Computed values

diamond cubic Si (Fd-3m), N on Si's site next to Pt on Si's site, charge 0, spin 1/2, about C1 symmetry, nucleus: Si with 3 Si at 2.35 to 2.36 Å and 1 Pt at 2.37 Å, 2.37 Å from the atom with the most spin by PBEsol on HSE06 geometries (remark: this charge is never the stable one; the isotropic part lacks core polarization) → ²⁹Si isotropic hyperfine coupling constant -83.4 MHz, axial component b of the ²⁹Si hyperfine tensor (A∥ = a + 2b) -15.5 MHz
β-Si3N4, interstitial titanium, charge 0, spin 1, about Ci symmetry, nucleus: Si with 4 N at 1.72 to 1.75 Å, 2.8 Å from the atom with the most spin, mean of 2 alike by PBEsol on HSE06 geometries (remark: this charge is never the stable one; the isotropic part lacks core polarization) → ²⁹Si isotropic hyperfine coupling constant -2.47 MHz, axial component b of the ²⁹Si hyperfine tensor (A∥ = a + 2b) -1.33 MHz